Calculated properties

[RPBE//rev-vdW-DF2] surface-bound Al(CH3) on the (100) facet of rhodium, 1.16 nm² cell (remark: not checked against measurements; lies above a mixture of thinner and denser layers in rev-vdW-DF2): mean formation energy per adsorbate (3.4 per nm², against Al(s), CH4(g) and H2(g)) = -1.35 eV, mean formation energy per adsorbate (5.2 per nm², against Al(s), CH4(g) and H2(g)) = -1.35 eV
[RPBE//rev-vdW-DF2] adlayer of IrCp on Ir(100), 1.86 nm² cell (remark: not checked against measurements; a forced packing, past saturation): mean formation energy per adsorbate (5.4 per nm², against Ir(s), CH4(g) and H2(g)) = 7.52 eV
[optB88-vdW//rev-vdW-DF2] layer of adsorbed OH on aluminum-terminated Ni2Al3 (10-11), 1.21 nm² cell (remark: not checked against measurements; the surface itself rearranges): mean formation energy per adsorbate (8.3 per nm², against H2O(g) and H2(g)) = -1.78 eV, mean formation energy per adsorbate (12.4 per nm², against H2O(g) and H2(g)) = -1.72 eV
[optB88-vdW//rev-vdW-DF2] adsorbed layer of N atoms on Al/Ru-terminated RuAl(110), 1.01 nm² cell (remark: not checked against measurements; the surface itself rearranges; may be far too high, as forms that rebuild the surface were set aside): mean formation energy per adsorbate (14.8 per nm², against N2(g)) = -0.17 eV, mean formation energy per adsorbate (15.8 per nm², against N2(g)) = 0.64 eV
[rev-vdW-DF2] an adlayer of dmap on Al-terminated NiAl(100), 1.0 nm² cell, dmap: 1-dimethylamino-2-propoxide (remark: not checked against measurements; a forced packing, past saturation): mean formation energy per adsorbate (5.0 per nm², against CH4(g), H2O(g), NH3(g) and H2(g)) = 3.21 eV, mean formation energy per adsorbate (6.0 per nm², against CH4(g), H2O(g), NH3(g) and H2(g)) = 4.03 eV
[optB88-vdW//rev-vdW-DF2] adlayer of atomic Zr on Al-terminated D023-ZrAl3(110), 1.47 nm² cell (remark: not checked against measurements): mean formation energy per adsorbate (0.7 per nm², against Zr(s)) = 0.56 eV, mean formation energy per adsorbate (9.5 per nm², against Zr(s)) = 0.15 eV, mean formation energy per adsorbate (10.9 per nm², against Zr(s)) = 0.13 eV, mean formation energy per adsorbate (13.6 per nm², against Zr(s)) = 0.14 eV, mean formation energy per adsorbate (16.3 per nm², against Zr(s)) = 0.21 eV
[rev-vdW-DF2] adsorbed silicon atoms on the Al/Cu-terminated η2-CuAl(001) surface, indexed with b < c < a, 1.23 nm² cell (remark: not checked against measurements; lies above a mixture of thinner and denser layers in rev-vdW-DF2): mean formation energy per adsorbate (8.1 per nm², against SiH4(g) and H2(g)) = -0.05 eV
[optB88-vdW//rev-vdW-DF2] adlayer of dmap on Al/Cu-terminated θ-CuAl2(101), 1.41 nm² cell, dmap: 1-dimethylamino-2-propoxide (remark: not checked against measurements; the surface itself rearranges; at best metastable in rev-vdW-DF2; lies above a mixture of thinner and denser layers in rev-vdW-DF2): mean formation energy per adsorbate (2.8 per nm², against CH4(g), H2O(g), NH3(g) and H2(g)) = 2.89 eV
[RPBE//rev-vdW-DF2] N,N'-dimethylacetamidinate on CoSi2(110) with mixed Co–Si termination, 1.62 nm² cell, Me-amd: N,N'-dimethylacetamidinate (remark: not checked against measurements; a forced packing, past saturation): mean formation energy per adsorbate (4.3 per nm², against CH4(g), NH3(g) and H2(g)) = 6.76 eV, mean formation energy per adsorbate (4.9 per nm², against CH4(g), NH3(g) and H2(g)) = 7.50 eV